Calculated properties

monoclinic Ca2LaAgSe4 (P2/m, #10), electron carriers | HSE06 + spin-orbit coupling | 900 K Seebeck coefficient when doped to 1e+18 carriers per cubic centimeter -609 μV/K | 900 K Seebeck coefficient when doped to 1e+19 carriers per cubic centimeter -411 μV/K | 900 K Seebeck coefficient when doped to 1e+20 carriers per cubic centimeter -216 μV/K | 900 K Seebeck coefficient when doped to 1e+21 carriers per cubic centimeter -55 μV/K
rhombohedral MgIn2Se2S2 (R-3m, #166) | r2SCAN+rVV10 | V/N 26 Å³/atom